Simulation summary

| Formula | System | Functional | Remark | Result |
|---|---|---|---|---|
| gaseous OsMe2⁺ | quartet, cation of: dimethylosmium | ωB97X-D3(BJ) | - | Hirshfeld charge of the osmium atom 0.73 e; Hirshfeld charge per methyl ligand 0.14 e; Hirshfeld spin population ρ_spin(Os) 2.81; Hirshfeld spin population ρ_spin of each coordinated methyl group 0.09 |
| gaseous OsH⁺ | quintet, cation of: osmium monohydride | ωB97X-D3(BJ) | - | Hirshfeld charge of the osmium atom 0.96 e; Hirshfeld charge of the hydrogen atom 0.04 e; Hirshfeld spin population ρ_spin(Os) 3.99; Hirshfeld spin population ρ_spin(H) 0.01 |
| gaseous OsI | name: osmium monoiodide | ωB97X-D3(BJ) | - | Hirshfeld charge of the osmium atom 0.14 e; Hirshfeld charge of the iodine atom -0.14 e; Hirshfeld spin population ρ_spin(Os) 2.90; Hirshfeld spin population ρ_spin(I) 0.10 |
| gaseous OsMe⁺ | quintet, cation of: methylosmium | ωB97X-D3(BJ) | - | Hirshfeld charge of the osmium atom 0.84 e; charge on the methyl ligand from Hirshfeld population analysis 0.16 e; Hirshfeld spin population ρ_spin(Os) 3.83; methyl Hirshfeld spin population 0.17 |
| gaseous OsOF2⁻ | doublet, anion of: difluorooxoosmium | ωB97X-D3(BJ) | - | Hirshfeld charge of the osmium atom 0.06 e; Hirshfeld charge of the oxygen atom -0.37 e; Hirshfeld net atomic charge on each fluorine -0.35 e; Hirshfeld spin population ρ_spin(Os) 0.83; Hirshfeld spin population ρ_spin(O) 0.03; Hirshfeld ρ_s per F atom 0.07 |
| gaseous OsOF⁻ | singlet, anion of: fluorooxoosmium | ωB97X-D3(BJ) | - | Hirshfeld charge of the osmium atom -0.33 e; Hirshfeld charge of the oxygen atom -0.37 e; Hirshfeld charge of the fluorine atom -0.30 e |
| gaseous OsOCl3⁺ | triplet, cation of: trichlorooxoosmium | ωB97X-D3(BJ) | - | Hirshfeld charge of the osmium atom 0.72 e; Hirshfeld charge of the oxygen atom -0.08 e; Hirshfeld net atomic charge on each chlorine 0.12 e; Hirshfeld spin population ρ_spin(Os) 1.10; Hirshfeld spin population ρ_spin(O) 0.20; Hirshfeld ρ_s per Cl atom 0.23 |
| gaseous OsOCl4 | name: tetrachlorooxoosmium | ωB97X-D3(BJ) | - | Hirshfeld charge of the osmium atom 0.55 e; Hirshfeld charge of the oxygen atom -0.10 e; Hirshfeld net atomic charge on each chlorine -0.11 e |
| gaseous OsO2Cl | name: chlorodioxoosmium | ωB97X-D3(BJ) | - | Hirshfeld charge of the osmium atom 0.55 e; Hirshfeld net atomic charge on each oxygen -0.23 e; Hirshfeld charge of the chlorine atom -0.09 e; Hirshfeld spin population ρ_spin(Os) 0.67; Hirshfeld ρ_s per O atom 0.09; Hirshfeld spin population ρ_spin(Cl) 0.15 |
| gaseous OsBr⁻ | quintet, anion of: osmium monobromide | ωB97X-D3(BJ) | - | Hirshfeld charge of the osmium atom -0.55 e; Hirshfeld charge of the bromine atom -0.45 e; Hirshfeld spin population ρ_spin(Os) 3.77; Hirshfeld spin population ρ_spin(Br) 0.23 |
| gaseous OsH2 | name: osmium dihydride | ωB97X-D3(BJ) | - | Hirshfeld charge of the osmium atom 0.15 e; Hirshfeld net atomic charge on each hydrogen -0.07 e; Hirshfeld spin population ρ_spin(Os) 2.01; Hirshfeld ρ_s per H atom -0.01 |
| gaseous OsOF⁺ | singlet, cation of: fluorooxoosmium | ωB97X-D3(BJ) | a ground state's spin is unsure | Hirshfeld charge of the osmium atom 1.12 e; Hirshfeld charge of the oxygen atom -0.03 e; Hirshfeld charge of the fluorine atom -0.09 e |